AuBC$_4$N$_4$ (space group P$\bar{4}$3m), at the lattice parameters of CuBC$_4$N$_4$
functional: HSE06+BSE
E$_b$ (lowest direct exciton): 1.357 eV
energy of the lowest optically active exciton: 4.066 eV
refractive index at 589 nm including excitonic effects: 1.964

CuInSn$_2$O$_6$ (space group R3)
functional: MACE-MPA-0 (machine-learned potential)
remark: without LO-TO splitting
highest Γ-point phonon frequency: 565 cm^-1

GaAlBP3 (space group P3m1), -0.75% biaxial strain in the (0001) plane
functional: rSCAN
E$_{strained}$ − E$_{unstrained}$: 1.410 meV atom⁻¹
half-trace of the in-plane stress tensor (compression negative): -1.649 GPa

TiIrCdAl (space group F$\bar{4}$3m)
functional: DFT (PBEsol)
hole effective mass (harmonic mean over directions): 0.735 m_e
G$_{VRH}$: 34.60 GPa
Young's modulus E in the Hill approximation: 97.29 GPa
elastic tensor component C$_{11}$: 182.0 GPa
elastic tensor component C$_{12}$: 167.1 GPa

K$_2$MoCl$_4$Br$_2$ (space group I4/mmm)
functional: DFT (r2SCAN)
average volume per atom: 28.8 Å³/atom

YNbO$_4$ (space group P2/c), at a pressure of 5 GPa
functional: HSE06+BSE
E$_b$ (lowest direct exciton): 1.059 eV
energy of the lowest optically active exciton: 4.827 eV
refractive index at 589 nm including excitonic effects: 2.249

Al$_2$O$_3$ (space group R3m), (10$\bar{1}$0) in-plane biaxial strain of +2.4%, no out-of-plane cell relaxation
functional: rigid-ion Morse (force field)
E$_{strained}$ − E$_{unstrained}$: 15.11 meV atom⁻¹
half-trace of the in-plane stress tensor (compression negative): 10.70 GPa

ScAlN2 (space group P-3m1)
functional: DFT (PBEsol)
calculated band-gap energy: 0.21 eV

Mg$_4$Sc$_4$ZnNi (space group Cmmm)
functional: SevenNet-l3i5 (machine-learned potential)
remark: doubtful: it relaxed to a cell whose proportions differ from the given one's by over 8%; without LO-TO splitting
highest Γ-point phonon frequency: 246 cm^-1

Ga$_2$Al$_2$P$_3$Sb (space group C2), at a pressure of 1.5 GPa
functional: DFT (r2SCAN)
frequency of the lowest Γ-point optical mode (negative values denote imaginary frequencies): 96.04 cm^-1

MoRh (space group P4/mmm)
functional: DFT (LDA)
density of states N(E) averaged over approximately E$_F$ ± 0.2 eV: 0.499 states/eV per atom
Fermi velocity averaged over the Fermi surface: 7.512 10⁵ m/s

L12 TiCo3 (space group Pm-3m), -1.5% biaxial strain in the (001) plane
functional: MACE-MPA-0 (machine-learned potential)
remark: without LO-TO splitting
highest Γ-point phonon frequency: 288 cm^-1

Ag2NiAl3 (space group P4/mmm), on the lattice of Rh2NiAl3
functional: DFT (r2SCAN)
ρλ figure of merit for c-axis transport: 14.92 10⁻¹⁶ Ω m²

Na$_2$InGaSe$_4$ (space group I$\bar{4}$), at a pressure of 1.5 GPa
functional: DFT (PBEsol)
remark: doubtful: it relaxed to a cell whose proportions differ from the given one's by over 8%
average volume per atom: 26.1 Å³/atom

TaNb$_2$S$_6$H$_3$ (space group Cm)
functional: SCAN+rVV10
remark: doubtful
electron effective mass m*: 0.95 m_e

RuRhPtAl$_3$ (space group Amm2), (001) plane strained biaxially by -3%
functional: r2SCAN+SOC
density of states N(E) averaged over approximately E$_F$ ± 0.2 eV: 0.195 states/eV per atom